With HSE06, we obtain for Ge2 Hf1 O8 Sn1 (Cmmm) a computed E_gap of 3.70 eV.
Calculations on Hg1 O3 Pb1 (R3c) with AM05 yield a computed E_gap of 0.00 eV.
With LDA (VWN), we obtain for AgInSTe (I212121) (remark: doubtful: the gap is so narrow that the bands may be crossed or inverted) a computed E_gap of 0.09 eV.
Calculations on Ca4 Pb1 Te5 (I4/mmm) with HSE06 yield a computed E_gap of 1.73 eV.
Calculations on Ga2 Mg1 Nb1 (P4/mmm) with HSE06 yield a computed E_gap of 0.00 eV.
With HISS, we obtain for ordered ScAl0.5In0.5 (Fm-3m) a computed E_gap of 0.00 eV.
Calculations on Ag1 As1 Cl6 Rb2 (Fm-3m) with rSCAN yield a computed E_gap of 1.42 eV.
Calculations on ScTe (P63/mmc) (at 4.5 GPa) with HSE06 yield a computed E_gap of 0.00 eV.